First-principles data

[LAK] Cl substituting for O in a stack of amorphous HfO2 sandwiched between TiN(001) electrodes, distance to the outermost electrode plane 8.5 Å, interface 1, in am-HfO2, coordination 3 Hf, sheet density 8.6×10¹³ cm⁻² (remark: one site in one model; includes a wider rearrangement of the stack; not checked against measurements): defect formation energy at the electrode Fermi level, referenced to Cl2 and O2 molecules = 5.25 eV
[DFT (r2SCAN)] nitrogen on the oxygen site in an amorphous HfO2/amorphous SiO2 stack between TiN(001) electrodes with 1.7 excess oxygen atoms per nm², 7.2 Å from the electrode's outer plane at interface 1 (with the amorphous HfO2), in the amorphous HfO2, at a site bonded to 3 Hf, 8.6×10¹³ per cm² (remark: one site in one model; includes a wider rearrangement of the stack; not checked against measurements): defect formation energy at the electrode Fermi level, referenced to N2 and O2 molecules = 2.76 eV